Simulation summary

| crystal | symmetry | functional | remark | ΔE_mix vs. Cmmm GeSiO4 and Cmmm SnSiO4 [meV/atom] |
|---|---|---|---|---|
| SnGeSi2O8 | Immm | r2SCAN+D3(BJ) | doubtful: it includes the strain energy of another functional's geometry | 23.42 |